{"compound": "trigonal intermetallic AgCu₂Al₃", "space_group": "P3̄m1, trigonal", "method": "MACE-MPA-0 (machine-learned potential)", "formation energy [eV per atom]": -0.06}